Crystal  System  Theory  Remark  Quadrupole coupling C_Q of ¹⁷O [MHz]
amorphous InGaZnO4 of low density (5.24 g/cm³)  O atom (bonded to 2 In, 1 Ga and 1 Zn at 1.91 to 2.25 Å), defect-free, quenched sample 6  LAK on r2SCAN geometries  such values missed their lab check; a learned potential made the glass  2.25